* TaWSe4 in C2/m: PBE+D3(BJ) formation energy -0.67 eV/atom
* NaScBi2Sb2 in Amm2, Pb substituting for Bi (8-fold site), 10% Pb: GGA-PBE density of states within about 0.4 eV of the Fermi level 0.386 states/eV per atom
* SrCdGeTe4, slab model of the (100) surface, about 13 Å thick (on the ordered crystal's own axes), with Se for the outermost Te: HSE06@PBE theoretical smallest direct gap 1.258 eV
* manganese phosphorus trisulfide in #12, point defect Ge_{Mn}, 1 in 6: DFT-LDA net spin moment of the cell 5 μB, largest spin moment on one atom 4.014 μB
* WAsBr in #186, 2D form, 1 layer: r2SCAN+D3(BJ) (remark: doubtful) electron affinity 5.14 eV
* V3Al in #223, point defect Si_{Al}, 1 in 8: GGA-PBE net spin moment of the cell 3.802 μB, largest spin moment on one atom 0.146 μB
* LiBi in P4/mmm, (110) surface, 14.2 Å film: GGA-PBEsol (remark: doubtful) surface energy 0.49 J/m2
* A-type yttria in #164, (0001) surface plane, 11.6 Å film: MS2 electron affinity 2.02 eV; vs expt.: Y2O3 (Ia-3): electron affinity = 1.84 eV